Calculated properties

Formula; Space group; System; Theory; Remark; Result
hydroxylated m-HfO2(001) at a bridging OH coverage of 7.6 nm⁻²; -; "C atom (in C9H17N2Zr; bonded to H, 2 C and Zr; one of 5 alike) of the adsorbed product of the step O-H* + ZrCp(NMe2)3 → O-Zr(C5H5)(NMe2)2* + HNMe2, θ = 0.95 nm⁻²"; r²SCAN ΔSCF on r²SCAN+rVV10 geometries; "not checked against measurements; the product may have lower forms"; "core-level C 1s binding-energy shift (relative to C bonded to H, 2 C and Zr in gaseous ZrCp(NMe2)3) -0.04 eV; initial-state part of the C 1s shift (relative to C bonded to H, 2 C and Zr in gaseous ZrCp(NMe2)3) 0.91 eV; final-state (screening) part of the C 1s shift (relative to C bonded to H, 2 C and Zr in gaseous ZrCp(NMe2)3) -0.95 eV"
(101) face of alpha-cristobalite SiO2 carrying 4.9 hydroxyls per square nanometre as single silanols; -; "C atom (in C10H25HfN2O; bonded to 3 H and N; C-N 1.45 Å) of the adsorbed product of the step O-Hf(NEtMe)3* + tBuOH → O-Hf(NEtMe)2(OtBu)* + HNEtMe (earlier: Hf(NEtMe)4 binds at O-H and loses NEtMe as HNEtMe), θ = 0.61 nm⁻²"; PBEsol ΔSCF on r²SCAN+rVV10 geometries; "not checked against measurements; the product may have lower forms"; core-level C 1s binding-energy shift (relative to C bonded to 3 H and N in gaseous Hf(NEtMe)4, a mean over 4 such atoms) 0.13 eV
clean Mo(110); -; "C atom (bonded to 3 H and N; one of 3 alike) of intact adsorbed AlH3(NMe3), θ = 0.89 nm⁻²"; r²SCAN ΔSCF on r²SCAN+rVV10 geometries; "not checked against measurements; at best metastable, as a reacted form is lower; the hole is probably overscreened in this small cell; a charge-transfer final state, so the main line may lie higher"; "core-level C 1s binding-energy shift (relative to C bonded to 3 H and N in gaseous AlH3(NMe3), after adding the adsorbate-free surface's work function) 0.06 eV; final-state (screening) part of the C 1s shift (relative to C bonded to 3 H and N in gaseous AlH3(NMe3), after adding the adsorbate-free surface's work function) -1.51 eV"
amorphous Al2O3 with 7.2 F atoms/nm²; -; C atom (bonded to 3 H and C) of intact adsorbed Pt(MeCp)Me3, θ = 0.90 nm⁻²; HSE06 ΔSCF on r²SCAN+rVV10 geometries; "not checked against measurements; one small patch, and a learned potential made the glass; the surface is metastable, as it has a lower form"; core-level C 1s binding-energy shift (relative to C bonded to 3 H and C in gaseous Pt(MeCp)Me3) 0.19 eV
bare (0001)-oriented slab of hexagonal La2O3; -; C atom (bonded to H and 2 C, and to La of the surface) of intact adsorbed hexafluoroacetylacetone (enol), θ = 0.83 nm⁻²; HSE06 ΔSCF on r²SCAN+rVV10 geometries; "not checked against measurements; a little less sure, as it converged slowly"; core-level C 1s binding-energy shift (relative to C bonded to H and 2 C in gaseous Hhfac) -2.81 eV
β-Si3N4(0001) slab terminated by 6.0 NH2 and 6.0 NH per square nanometer of surface; -; "C atom (in C8H8O2Ru; bonded to H, 2 C and Ru; C-C 1.43 to 1.51 Å, C-Ru 2.23 Å; one of 2 alike) of the adsorbed product of the step Ru(chd)(CO)3 → Ru(chd)(CO)2* + CO (chd = 1,3-cyclohexadiene), θ = 0.67 nm⁻²"; r²SCAN ΔSCF on r²SCAN+rVV10 geometries; "not checked against measurements; the product may have lower forms"; "core-level C 1s binding-energy shift (relative to C bonded to H, 2 C and Ru in gaseous Ru(chd)(CO)3, C-C 1.43 to 1.51 Å, C-Ru 2.22 Å) -2.16 eV; initial-state part of the C 1s shift (relative to C bonded to H, 2 C and Ru in gaseous Ru(chd)(CO)3, C-C 1.43 to 1.51 Å, C-Ru 2.22 Å) -1.33 eV; final-state (screening) part of the C 1s shift (relative to C bonded to H, 2 C and Ru in gaseous Ru(chd)(CO)3, C-C 1.43 to 1.51 Å, C-Ru 2.22 Å) -0.83 eV"
bare TiN(100); -; "C atom (in C4H10Ga; bonded to 2 H, C and Ga; one of 2 alike) of the adsorbed product of the step GaEt3 → GaEt2* + Et*, coverage 0.86 per nm²"; PBEsol ΔSCF on r²SCAN+rVV10 geometries; "not checked against measurements; the product may have lower forms"; core-level C 1s binding-energy shift (relative to C bonded to 2 H, C and Ga in gaseous GaEt3, after adding the adsorbate-free surface's work function) -2.50 eV
(0001) face of AlN with three quarters of its outermost aluminum atoms bound to OH and the remainder to H2O; -; "C atom (in C2H8N, which has no bond to the surface; bonded to 3 H and N; one of 2 alike) of reacted HNMe2 (turned into C2H8N (with H from the slab, with no bond to the surface)), θ = 1.00 nm⁻²"; r²SCAN ΔSCF on r²SCAN+rVV10 geometries; "not checked against measurements; the slab has an unscreened polarization field; the surface is metastable, as it has a lower form; other products may be lower"; "core-level C 1s binding-energy shift (relative to C bonded to 3 H and N in gaseous HNMe2) 0.32 eV; initial-state part of the C 1s shift (relative to C bonded to 3 H and N in gaseous HNMe2) 1.37 eV; final-state (screening) part of the C 1s shift (relative to C bonded to 3 H and N in gaseous HNMe2) -1.05 eV"
hexagonal boron nitride; -; C–C complex (C_B–C_N), at the measured lattice, charge 0, atom: C with 1 C at 1.37 Å and 2 B at 1.50 Å, part of the defect; HSE06 ΔSCF on r²SCAN geometries; such values missed their lab check; core-level C 1s binding-energy shift (relative to C on N's site at charge -1) 2.91 eV
gaseous carbon dioxide (CO2); -; C atom (bonded to 2 O), one molecule in free space; CCSD(T) with a fixed core hole on r²SCAN+rVV10 geometries; -; core-level C 1s binding-energy shift (relative to C bonded to 4 H in gaseous CH4) 6.86 eV
SiO2 layer on the 4H-SiC(1-100) surface; -; "C atom (bonded to 4 Si at 1.85 to 2.14 Å; 3.0 Å from the defect's centre; 3.8 Å into the 4H-SiC from the interface) at a C vacancy (charge -2; 5.6 Å into the 4H-SiC from the interface) in a stack"; PBEsol ΔSCF on HSE06 geometries; "atoms' shifts narrowly missed their lab check; one small model of the interface"; "core-level C 1s binding-energy shift (relative to the mean line inside the 4H-SiC without the defect) -1.26 eV; initial-state part of the C 1s shift (relative to the mean line inside the 4H-SiC without the defect) -1.04 eV; final-state (screening) part of the C 1s shift (relative to the mean line inside the 4H-SiC without the defect) -0.22 eV"
pristine (101) facet of anatase TiO2; -; "C atom (bonded to 3 H and Si; one of 3 alike) of intact adsorbed SiMe3Cl, θ = 0.86 nm⁻²"; r²SCAN ΔSCF on r²SCAN+rVV10 geometries; "not checked against measurements; at best metastable, as a reacted form is lower"; "core-level C 1s binding-energy shift (relative to C bonded to 3 H and Si in gaseous SiMe3Cl) -0.06 eV; initial-state part of the C 1s shift (relative to C bonded to 3 H and Si in gaseous SiMe3Cl) 0.81 eV; final-state (screening) part of the C 1s shift (relative to C bonded to 3 H and Si in gaseous SiMe3Cl) -0.87 eV"
4H-SiC; P63mc; Ga on Si's site next to interstitial H, 4H polytype, charge 0, on the Si site with 4 C at 1.89 to 1.90 Å, atom: C with 1 H at 1.10 Å and 3 Si at 1.87 to 1.89 Å, 1.1 Å from the defect; PBEsol ΔSCF on r²SCAN geometries; "such values missed their lab check; it made C-H's shift too negative"; "core-level C 1s binding-energy shift (relative to the same site in the perfect crystal) 0.49 eV; core-level C 1s binding-energy shift (relative to the mean over C's sites in the perfect crystal) 0.51 eV"
clean Ru(0001); -; C atom (bonded to 2 C and 2 Co) of intact adsorbed dicobalt hexacarbonyl tert-butylacetylene, θ = 0.63 nm⁻²; RPBE ΔSCF on r²SCAN+rVV10 geometries; "not checked against measurements; partly dissociated, with a bond stretched by over 18%"; core-level C 1s binding-energy shift (relative to C bonded to 2 C and 2 Co in gaseous CCTBA, after adding the adsorbate-free surface's work function) -2.03 eV
amorphous InGaZnO4 with 6.9 OH groups/nm²; -; "C atom (in C4H12HfN2; bonded to 3 H and N; one of 4 alike) of the adsorbed product of the step O-H* + O-Hf(NMe2)3* → (O)2Hf(NMe2)2* + HNMe2 (earlier: Hf(NMe2)4 binds at O-H and loses NMe2 as HNMe2), θ = 0.86 nm⁻²"; r²SCAN ΔSCF on r²SCAN+rVV10 geometries; "not checked against measurements; one small patch, and a learned potential made the glass; the surface is metastable, as it has a lower form; the product may have lower forms"; "core-level C 1s binding-energy shift (relative to C bonded to 3 H and N in gaseous Hf(NMe2)4, a mean over 8 such atoms) -0.86 eV; initial-state part of the C 1s shift (relative to C bonded to 3 H and N in gaseous Hf(NMe2)4, a mean over 8 such atoms) 0.03 eV; final-state (screening) part of the C 1s shift (relative to C bonded to 3 H and N in gaseous Hf(NMe2)4, a mean over 8 such atoms) -0.89 eV"
H–Ge(100)(2×1) with one Ge–H bond per dimer atom; -; "C atom (in C2H6In; bonded to 3 H and In; one of 2 alike) of the adsorbed product of the step Ge-H* + InMe3 → Ge-InMe2* + CH4, θ = 0.78 nm⁻²"; PBEsol ΔSCF on r²SCAN+rVV10 geometries; "not checked against measurements; the product may have lower forms"; core-level C 1s binding-energy shift (relative to C bonded to 3 H and In in gaseous InMe3) -1.16 eV
bare CoSi2(111), ending in a Si-Co-Si trilayer; -; "C atom (in CH3In; bonded to 3 H and In) of reacted InMe3 (split into CH3In (on Co and Si), CH3 (on Co and Si) and CH3 (on Si)), coverage 0.91 per nm²"; RPBE ΔSCF on r²SCAN+rVV10 geometries; "not checked against measurements; other products may be lower"; core-level C 1s binding-energy shift (relative to C bonded to 3 H and In in gaseous InMe3, after adding the adsorbate-free surface's work function) -0.59 eV
bare Cu(100); -; C atom (bonded to 3 C) of intact adsorbed Ru(EtCp)2, coverage 0.99 per nm²; PBEsol ΔSCF on r²SCAN+rVV10 geometries; "not checked against measurements; partly dissociated, with a bond stretched by over 18%"; core-level C 1s binding-energy shift (relative to C bonded to 3 C and Ru in gaseous Ru(EtCp)2, after adding the adsorbate-free surface's work function) -0.84 eV
clean Ir(111); -; "C atom (in C5H5; bonded to H and 2 C, and to Ir of the surface; one of 5 alike) of reacted MgCp2 (split into C5H5Mg (on Ir) and C5H5 (on Ir)), θ = 0.98 nm⁻²"; RPBE ΔSCF on r²SCAN+rVV10 geometries; "not checked against measurements; other products may be lower"; core-level C 1s binding-energy shift (relative to C bonded to H, 2 C and Mg in gaseous MgCp2, after adding the adsorbate-free surface's work function) -0.32 eV
hydroxylated m-ZrO2(001) at a bridging OH coverage of 7.5 nm⁻²; -; "C atom (in C7H12HfNO; bonded to H, 2 C and Hf; one of 5 alike) of the adsorbed product of the step O-Hf(C5H5)(NMe2)2* + H2O → O-Hf(C5H5)(NMe2)(OH)* + HNMe2 (earlier: HfCp(NMe2)3 binds at O-H and loses NMe2 as HNMe2), θ = 0.93 nm⁻²"; HSE06 ΔSCF on r²SCAN+rVV10 geometries; "not checked against measurements; the product may have lower forms"; core-level C 1s binding-energy shift (relative to C bonded to H, 2 C and Hf in gaseous HfCp(NMe2)3) -0.26 eV
GaN(10-10) surface with every topmost Ga capped by one NH2 and every topmost N by one H; -; "C atom (in C6H6N; bonded to H and 2 C; one of 5 alike) of the adsorbed product of the step NH2* + aniline → NHPh* + NH3, θ = 1.01 nm⁻²"; HSE06 ΔSCF on r²SCAN+rVV10 geometries; "not checked against measurements; the product may have lower forms"; core-level C 1s binding-energy shift (relative to C bonded to H and 2 C in gaseous aniline, C-C 1.39 to 1.40 Å) -1.63 eV
clean Rh(111); -; "C atom (bonded to 3 H and Si; one of 2 alike) of intact adsorbed SiMe2Cl2, θ = 1.01 nm⁻²"; RPBE ΔSCF on r²SCAN+rVV10 geometries; "not checked against measurements; at best metastable, as a reacted form is lower; the hole is probably overscreened in this small cell"; core-level C 1s binding-energy shift (relative to C bonded to 3 H and Si in gaseous SiMe2Cl2, after adding the adsorbate-free surface's work function) -0.92 eV
Si(100)-(2×1) with every dimer capped by one OH and one H, the OH groups aligned on one side of the row; -; "C atom (in C11H24N3Zr; bonded to 3 H and N; C-N 1.45 Å; one of 2 alike) of reacted ZrCp(NMe2)3 (turned into C11H24N3Zr (with H from the slab, on O)), θ = 0.85 nm⁻²"; r²SCAN ΔSCF on r²SCAN+rVV10 geometries; "not checked against measurements; the surface is metastable, as it has a lower form; other products may be lower"; "core-level C 1s binding-energy shift (relative to C bonded to 3 H and N in gaseous ZrCp(NMe2)3) -1.48 eV; initial-state part of the C 1s shift (relative to C bonded to 3 H and N in gaseous ZrCp(NMe2)3) 0.16 eV"
clean (110) surface of InP; -; "C atom (bonded to 3 H and N; one of 4 alike) of intact adsorbed SiMe2(NMe2)2, θ = 0.68 nm⁻²"; PBEsol ΔSCF on r²SCAN+rVV10 geometries; not checked against measurements; core-level C 1s binding-energy shift (relative to C bonded to 3 H and N in gaseous SiMe2(NMe2)2) -0.19 eV